Calculations on CaCrSiO5 (C2/c) with r²SCAN+U shifted to the HSE06 gap yield a RI (589 nm, ⊥ bc plane) of 1.99, a n$_b$(589 nm) of 2.21 and a c-axis refractive index at 589 nm of 12.34.
Calculations on NaLi$_2$Np$_3$Se$_6$ (C2/m) with r²SCAN shifted to the HSE06 gap yield a refractive index (589 nm, 34° from c) of 2.57, a n$_b$(589 nm) of 3.16 and a n(589 nm) at 45° from the a axis of 3.42.
Calculations on Hf7TiO16 (P-1) with r²SCAN shifted to the HSE06 gap yield a refractive index (589 nm, 44° from c) of 2.09, a n(589 nm) at 39° from the a axis of 2.16 and a principal refractive index at 589 nm (35° from b) of 2.17.
Calculations on BaMgTaN3 (Cmcm) with r²SCAN shifted to the HSE06 gap yield an index of refraction for a-polarized light (589 nm) of 2.62, a n$_b$(589 nm) of 2.61 and a c-axis refractive index at 589 nm of 2.75.